{"formula": "L12 NbZn3", "xc": "PBE", "mean density of states in a window of roughly ±0.2 eV centred on E_F [states/eV per atom]": 0.360, "average Fermi velocity [10⁵ m/s]": 5.331}